Calculations on barium pentatitanate (space group No. 14) with DFT (LDA) yield a theoretical band gap of 2.69 eV.
In the lab, NiLa3 (Pnma) shows a formation enthalpy of -52.1 kJ/mol. Calculations on NiLa₃ (space group No. 62) with revPBE+D3 yield an energy of formation of -0.14 eV per atom.